r2SCAN run on La₂Co₂Sn (C2/c, #15) finished: volume = 23.0 Å³/atom
r2SCAN run on Pd₂Pt₆Cu (P6̄m2, #187) finished: reflectance (450 nm) = 68 %, reflectance (550 nm) = 69 %, reflectance (633 nm) = 74 %, reflectance (650 nm) = 75 %
r2SCAN run on Ti₂TaSn (P4/mmm, #123) finished: shear modulus = 65.3 GPa, Young's modulus = 169 GPa, Poisson ratio = 0.30, density = 9.07 g/cm³, hydrostatic bulk modulus = 139 GPa, universal anisotropy index = 0.97
r2SCAN run on Sc₄ZrPd₅ (P4/mmm, #123) finished: bulk modulus = 125 GPa
r2SCAN+U run on Cs3Rb3NiF8 (R-3m) finished: site moments (Ni) = 1.77 μB
r2SCAN run on PdZr₂S₄ (Cm, #8) finished: electron mass (at 2° from the normal to the bc plane) = 0.70 m_e, electron mass (along b) = 0.86 m_e, electron mass (at 2° from c) = 1.3 m_e
r2SCAN+rVV10 run on U₃ScSb₅ (P6₃/mcm, #193) finished: states at Fermi level with spin-orbit coupling = 0.65 per eV per atom
r2SCAN+rVV10 run on C₁₁H₁₁NO₂ (P2₁, #4) finished: electron density of states mass = 16 m_e, effective density of conduction states at 300 K = 1.7e+21 per cm³, distance to the next conduction band = 0.00 eV, hole mass = 2.6 m_e, hole density of states mass = 5.2 m_e, effective density of valence states at 300 K = 3e+20 per cm³
r2SCAN shifted to the HSE06 gap run on BaEuAl₄O₈ (P3̄1m, #162) finished: refractive index at long wavelengths = 1.70, electronic permittivity = 2.87, refractive index at 589 nm = 1.72, birefringence at long wavelengths = 0.003, birefringence at 589 nm = 0.005, onset of direct absorption at 1 per μm = 3.25 eV
r2SCAN run on Sr₂AlSbO₆ (Fm3̄m, #225) finished: gap slope with pressure = 68.7 meV/GPa, computed gap slope with log volume = -12.2 eV, computed least direct gap slope with log volume = -12.2 eV, hydrostatic bulk modulus = 177 GPa
r2SCAN+U run on Na₂CoFeF₈ (Cmmm, #65) finished: other spins edge below the valence band top = 0.56 eV, other spins edge above the conduction band bottom = 1.32 eV
r2SCAN+SOC run on Rb₅H₄Cl (Immm, #71) finished: valence spin splitting = 0.00 meV, valence spin splitting coefficient α = 0.00 eV Å, conduction spin splitting = 0.00 meV, conduction spin splitting coefficient α = 0.00 eV Å